First-principles data

transition-state theory on r2SCAN+rVV10 predicts that the reaction [C6H5N]H* + MoO2Cl2 → [C6H5N]MoO2Cl* + HCl at a full inhibitor layer of aniline (bound by aniline + OH* → C6H6N* + H2O; 2.7 per nm²), less one molecule per cell, on amorphous MoO3 with 4.1 OH per nm² (a model of molybdenum's native oxide) (1.46 nm² cell, gas at 10 Pa) (remark: not checked against measurements; a structure isn't fully relaxed; from a constrained structure, not a true saddle; one patch of a glass that a learned potential made; with estimated vibrations) has a common logarithm of the net per-site reaction rate in s⁻¹ at 250 °C, competition from other reactions ignored of -4.9, a common logarithm of the net per-site reaction rate in s⁻¹ at 400 °C, competition from other reactions ignored of -3.8 and a common logarithm of the net per-site reaction rate in s⁻¹ at 550 °C, competition from other reactions ignored of -3.1.

transition-state theory with Eckart tunneling on PBE0-D3(BJ)//ωB97X-D3(BJ) gives NbF5 + (CH3)2NNH2 → Nb(CH3N(CH3)NH)F4 + HF (protonolysis, gas phase) (remark: the same calculation in ωB97M-V missed its lab check on rates; the pair may be trapped as a complex) a common logarithm of the high-pressure limiting rate coefficient in cm³ molecule⁻¹ s⁻¹ at 100 °C of -15.0, a common logarithm of the high-pressure limiting rate coefficient in cm³ molecule⁻¹ s⁻¹ at 200 °C of -15.0, a common logarithm of the high-pressure limiting rate coefficient in cm³ molecule⁻¹ s⁻¹ at 300 °C of -15.0 and a common logarithm of the high-pressure limiting rate coefficient in cm³ molecule⁻¹ s⁻¹ at 400 °C of -15.0.

HSE06 on r2SCAN geometries predicts that a Zn atom (bonded to 4 O at 1.94 to 2.04 Å) (the 2nd highest in coupling of 3 such) in reduced-density amorphous InGaZnO4 (ρ = 5.53 g cm⁻³) (quenched structure 1, no defects) (remark: such values missed their lab check; a learned potential made the glass) has a ⁶⁷Zn quadrupolar coupling constant C_Q of 13.0 MHz.

DFT-PBEsol gives rutile TiO2 with 2 Al for Ti and 1 O vacancy in 8 formula units (lowest arrangement found, (001) film at -1% biaxial strain, space group Cm, the ideal rutile cell's axes a ≤ b) (remark: not checked against measurements) a unit-cell edge length a of 4.503 Å, a unit-cell dimension b of 4.503 Å, a cell parameter along the c axis of 2.968 Å, a V/f.u. of 30.08 Å3 and a maximum deviation of the cell angles from 90° of 1.9 °.